First-principles data

Task: estimate the r2SCAN+rVV10 result for S1 Te3 V1 W1 [#156] (antiferromagnetic order between adjacent (0001) planes).
Answer: net magnetic moment μ 0.00 μ_B/atom

Task: estimate the PBEsol+DMFT result for Cu3 Ni4 [#139] (in the Zn4Cu3 lattice).
Answer: calculated Eg 0.00 eV

Task: estimate the MACE-MPA-0 (machine-learned potential) result for Fe5Ga2Si [I4/mmm].
Answer: enthalpy of formation -0.20 eV atom⁻¹

Q: What does PET-OMAD-S (machine-learned potential) give for Hg4 Se1 Te4 Zn1 [#119] ((001) in-plane biaxial strain of +2%, no out-of-plane cell relaxation)?
A: The strain-induced change in total energy is 7.069 meV atom⁻¹ and the average in-plane stress (tensile positive) is 1.688 GPa.

Q: What does HSE06+D3(BJ) give for CH8N4O4Te [#2] (under biaxial strain of -2% in the (100) plane)?
A: The calculated Eg is 4.58 eV.

Q: What does hybrid DFT (HSE06) give for C6 Co1 Cu3 N6 [#162] (remark: doubtful: it includes the strain energy of another functional's geometry)?
A: The enthalpy of formation is 0.25 eV atom⁻¹.

Task: estimate the PBEsol+D3(BJ) result for Np1 Si3 [#123].
Answer: DOS near EF (about ±0.4 eV) 1.095 states/eV per atom and maximum site-projected spin moment 1.851 μB

Task: estimate the DFT-PBEsol result for Mo1 Na3 O4 [#121] (in the Na3CrO4 lattice).
Answer: mean nearest-neighbour distance 2.028 angstrom and ⟨d⟩ from the Mo site to its 4 NNs 1.831 angstrom

Q: What does SevenNet-l3i5 (machine-learned potential) give for O5 Pb1 Sr4 [#139]?
A: The volume per atom is 17.8 Å³/atom.

Q: What does DFT-PBEsol give for Ca4 Se1 Sr2 Te5 [#12] (+2% [010] uniaxial strain, lateral dimensions fixed) (remark: doubtful)?
A: The me* is 0.35 m0.

Q: What does hybrid DFT (HSE06) give for CuGe4 [P3121]?
A: The enthalpy of formation is 0.29 eV atom⁻¹.

Task: estimate the WC result for Ag1 Na1 O4 P1 Tl1 [#82].
Answer: volume per atom 14.5 Å³/atom